Computed values

1. tetragonal Sr2PtN2 (I4/mmm): r²SCAN splitting between the top valence band and the next same-spin band 0.55 eV
2. tetragonal Sr2Zn3Ga4Ge (P-4m2): r²SCAN 3d orbital population per Zn atom (occupied states) 9.9, barycentre of the filled part of the Zn 3d band referenced to the Fermi energy -7.55 eV, 4s orbital population per Ga atom (occupied states) 1.4, barycentre of the filled part of the Ga 4s band referenced to the Fermi energy -6.23 eV, 4p orbital population per Ga atom (occupied states) 2.8, barycentre of the filled part of the Ga 4p band referenced to the Fermi energy -2.77 eV
3. FeH2P2O7 (C2/c): r²SCAN+U average volume per atom 10.5 Å^3/atom
4. ZrRhSi3 (Cmmm): r²SCAN interband ε_2 at 0.5 eV 45, interband ε_2 at 0.75 eV 32, interband ε_2 at 1 eV 28, interband ε_2 at 1.25 eV 22, interband ε_2 at 1.5 eV 20, interband ε_2 at 2 eV 19
5. triclinic C14H17NO2S3 (P-1): r²SCAN+rVV10 2p orbital population per N atom (occupied states) 3.6, occupied N 2p band centre relative to the VBM -5.82 eV, 3p orbital population per S atom (occupied states) 3.2, occupied S 3p band centre relative to the VBM -2.94 eV
6. tetragonal ordered RbNaTe0.5S0.5 (P4mm): r²SCAN+rVV10 energy above the convex hull 26 meV/atom, cohesive energy E_c 2.81 eV/atom, crystallographic density D_x 3.27 g/cc, formation energy E_f calculated with spin–orbit coupling (SOC) -1.223 eV/atom
7. La4PTe3 (Cmmm): r²SCAN+rVV10 electronic density of states at the Fermi level N(E_F) 0.48 per eV per atom
8. orthorhombic K3PuO4 (Cmmm): r²SCAN net magnetization 0.00 Bohr magnetons per atom